Computed values

r²SCAN run on trigonal In2Al2As3Sb (space group P3m1), Bi_Sb center, 1 out of 4 finished: substitution energy = 0.6 eV
HSE06 run on LaYPt2 (space group Amm2), Ca substituting for La, 1 in 6 finished: substitution energy = 0.7 eV
PBEsol run on In5Ga2Sn4 (space group C2/m), Ge substituting for Sn (8-fold site), 1 in 12 finished: substitution energy = 0.3 eV
r2SCAN+rVV10 run on monoclinic calcium vanadium oxide CaV2O5 (space group P21/m), Ir_Ca center, 1 out of 4 finished: substitution energy = 8.7 eV
MACE-MPA-0 (machine-learned potential) run on 2H-NbSe2, Zr_Nb center, 1 out of 8 (remark: doubtful: it includes the strain energy of another functional's geometry) finished: substitution energy = -0.8 eV
SCAN run on orthorhombic W2STe3 (space group Pmn21), Cl_S center, 1 out of 4 (remark: doubtful: it includes the strain energy of another functional's geometry) finished: substitution energy = 1.5 eV
HSE06 run on hcp Ru (space group P63/mmc), Au substituting for Ru, 1 in 36 finished: substitution energy = 1.4 eV
r2SCAN+rVV10 run on hexagonal W-Rh compound WRh3 (space group P63/mmc), Ta_W center, 1 out of 6 finished: substitution energy = -1.5 eV
PBEsol run on KLi2SbSe4 (space group I-42m), Br substituting for Se, 1 in 16 finished: substitution energy = -0.5 eV
r²SCAN run on tetragonal iron gallium nitride Fe6Ga2N (space group P4/mmm), S_N center, 1 out of 4 finished: substitution energy = 1.8 eV
SevenNet-0 (machine-learned potential) run on infinite-layer CaCuO2, S_O center, 1 out of 16 finished: substitution energy = 2.4 eV
MACE-MPA-0 (machine-learned potential) run on monoclinic yttrium germanide Y4Ge7 (space group P21), Sb_Ge center (site 2 of 7), 1 out of 28 (remark: doubtful: the cells may differ in a second way, such as a distortion that only some of them made, so their differences needn't come from the stated change) finished: substitution energy = 0.2 eV
MACE-MPA-0 (machine-learned potential) run on hexagonal manganese nickel silicide Mn2Ni3Si (space group P63/mmc), Cu_Si center, 1 out of 6 finished: substitution energy = 1.9 eV
HSE06 run on orthorhombic Ca-Ni-Zn compound Ca2NiZn7 (space group C222), Au_Zn center (site 2 of 5), 1 out of 21 (remark: doubtful) finished: substitution energy = -0.5 eV
SG4 run on hexagonal Ni-Zn compound Ni3Zn4 (space group P63/m), In_Zn center (next to 9 Ni and 3 Zn), 1 out of 16 finished: substitution energy = 0.3 eV
MS0 run on tetragonal Ag2CuPTe4 (space group I-4), Au_Ag center (site 2 of 2), 1 out of 8 (remark: doubtful: it includes the strain energy of another functional's geometry) finished: substitution energy = 0.1 eV